1. C10H10Cl2HgN6O2 [P-1], at 6 GPa: rVV10 me* 4.05 m₀
2. Bi2Se2ICl [P3m1]: PBEsol+D3 (remark: doubtful: it includes the strain energy of another functional's geometry) ΔEf -0.62 eV per atom